First-principles data

half-Heusler DyNiBi, (111) facet, top layer Dy, then Ni, from the bulk band edges / HSE06 hybrid DFT (remark: 4f levels left out) / ionization potential (IP) 3.1 eV
TiSi2O6 (C2/c), (100) facet, top layer 2 O, then Si, from the bulk band edges / HSE06 hybrid DFT / ionization potential (IP) 9.3 eV
ZnSO4 (Cmcm), (112) surface, ending in O over O and O, from the bulk band edges / r2SCAN meta-GGA / ionization potential (IP) 8.2 eV
Cu4Mo5O17 (P-1), (100) facet, top layer half a plane of O, then O, half a plane of O and O, from the bulk band edges / r2SCAN meta-GGA / ionization potential (IP) 5.8 eV